## NiSi(010) (clean surface, Pnma indexing, b = shortest axis), surface Ni atom (bonded to 4 Si, and to O of the adsorbate; level with the adsorbate-free surface's top heavy atom) beside reacted O3 (split into O (on Si) and 2 × O (on Ni and Si)), adsorbed at an areal density of 0.89/nm²
r2SCAN+rVV10 results
remark: the thin slab distorts; the surface is metastable, as it has a lower form; other products may be lower
d_min(Ni–Si): 2.20 Å
largest bond length d(Ni–Si): 2.48 Å
d(Ni–O_ads): 2.15 Å